Calculated properties

crystal, space group, case, method, remark, result
H interstitial in a stack of amorphous Al₂O₃ between two TiN(001) electrodes, -, "1.1 Å from the terminating plane of the electrode at interface 1, density per area 8.6×10¹³ cm⁻²", GGA-PBEsol, one site in one model; only its sign was checked against measurements, shift of the electron barrier (positive if the effective work function rises) -0.07 eV
otherwise H-terminated Si(001)-(2×1), -, "reaction AsH2* + H* → AsH* + H2(g) (elimination from an adsorbed fragment; the group's H leaves with the other site's H) at neighbouring atoms of two dimers in one row (Si-AsH2 and Si-H), in-plane supercell area 2.36 nm²", rev-vdW-DF2//r²SCAN+rVV10, not checked against measurements; its electronic state is in doubt; the path's product lies well above the lowest, reaction energy (to the separated products) 2.02 eV; desorption energy of the gaseous product 0.04 eV
insertion reaction SiH₂I₂ + SiCl₂ → SiH₂ISiCl₂I in the gas phase, -, -, ωB97X-D3(BJ), -, "Si-I distance (broken bond, in the product) 3.85 Å; Si-I Mayer bond order (broken bond, in the product) 0.03; Si-Si distance (new bond in the product) 2.31 Å; Si-Si Mayer bond order (new bond in the product) 0.91; Si-I distance (new bond in the product) 2.40 Å; Si-I Mayer bond order (new bond in the product) 1.21"
the reaction CH3* → CH2* + H* on Si-terminated hexagonal MoSi2(10-11), -, -, harmonic transition-state theory on RPBE//rev-vdW-DF2, -, "log10 of the forward rate constant in s⁻¹ (200 °C) 2.3; log10 of the forward rate constant in s⁻¹ (300 °C) 4.1; log10 of the forward rate constant in s⁻¹ (400 °C) 5.3; log10 of the backward rate constant in s⁻¹ (300 °C, per site at unit coverages) 4.7"
O vacancy with added S near the amorphous Al₂O₃/amorphous InGaZnO₄ interface, -, "within non-crystalline Al₂O₃, 2.0 Å from interface no. 1", HSE, one site in one model; a lower structure may be missing; not checked against measurements, binding energy (positive if bound) relative to a free S atom (charge +2 before and after) 2.53 eV; binding energy (positive if bound) relative to a free S atom (Fermi level at the VBM of amorphous InGaZnO4) 2.53 eV; binding energy (positive if bound) relative to a free S atom (Fermi level at mid-gap of amorphous InGaZnO4) 2.53 eV; binding energy (positive if bound) relative to a free S atom (Fermi level at the CBM of amorphous InGaZnO4) 3.51 eV
baddeleyite-type hafnia, -, "Au dopant on a Hf site, charge -3, atom: Hf with 7 O at 1.96 to 2.37 Å and 1 Au at 2.81 Å, 2.8 Å from the defect", r²SCAN, -, Bader charge of Hf (ground state) 2.60 e; change in the Bader charge of Hf (from the perfect crystal) -0.05 e
tantalum carbide, "Fm-3m, #225", "random distribution of O on the C sublattice, 2.9 defects per 100 lattice sites, i.e. 6% of the C sublattice", GGA-PBEsol, -, typical distance from O to the nearest O 4.69 Å; typical distance from O to the nearest C 3.09 Å; typical distance from O to the nearest Ta 2.30 Å; typical distance from C to the nearest C 3.12 Å; typical distance from C to the nearest Ta 2.20 Å; typical distance from Ta to the nearest Ta 3.05 Å
dissociation of adsorbed RuOF into adsorbed RuO and F on Zn-precovered Ru(0001) (13.8 Zn atoms per nm²), -, slab cell with a surface area of 1.02 nm², harmonic transition-state theory on optB88-vdW//rev-vdW-DF2, the same calculation in rev-vdW-DF2 missed its lab check on clean surfaces' barriers, log10 of the forward rate constant in s⁻¹ (200 °C) 11.2; log10 of the forward rate constant in s⁻¹ (300 °C) 11.5; log10 of the forward rate constant in s⁻¹ (400 °C) 11.7
the gas-phase dissociative electron attachment e⁻ + SiH(OMe) → Si(OMe)⁻ + H, -, -, PBE0-D3(BJ)//ωB97X-D3(BJ), not checked against measurements, thermochemical threshold energy at 0 K 2.45 eV
In₂O₃ in the amorphous state, -, "In atom (neighbours O at 2.09, 2.12, 2.14, 2.22, 2.33 and 2.34 Å; nearest metal In at 3.37 Å; 2.57 Å from the defect) at interstitial H (charge +1; as a hydroxyl; nearest metals In at 2.5 Å, In at 2.6 Å, In at 2.7 Å, In at 2.8 Å and In at 3.0 Å)", HSE06 ΔSCF on r²SCAN geometries, "not checked against measurements; a learned potential made the glass; without the cell's charged background, about 0.2 eV higher per unit of positive charge", core-level In 3d binding-energy shift (relative to its element's mean in the defect-free film) -0.04 eV
"amorphous Si₂N₂O with 1.7 × 10¹⁴ NH₂/cm², 3.4 × 10¹⁴ OH/cm² and 3.4 × 10¹⁴ NH/cm²", -, "etch step (*NH)2(*O)Si(OH) + HF(g) → (*NH)2SiF(OH) + *OH (HF breaking the Si-O back bond, with a neighbouring group of the surface as the proton's relay), 1.18 nm² slab cell, reaction at the Si with starting bonds of 1.62 and 1.66 Å to O and 1.70 and 1.73 Å to N, of which the 1.66 Å one is cleaved", r²SCAN+rVV10, "its edge-sharing tetrahedra may be unusually reactive; one patch of a glass that a learned potential made; one site of one small amorphous model; the surface is metastable, as it has a lower form", zero-point correction to the reaction energy (from the separated reactants to the product) 0.07 eV
solid ZnO, P63mc, etch reaction ZnO(s) + 2 HCl(g) + 2 pyridine(g) → ZnCl2(py)2(g) + H2O(g) (py = pyridine), rev-vdW-DF2//r²SCAN+rVV10, only r2SCAN+rVV10 has a lab check's verdict, overall reaction energy per atom removed -2.02 eV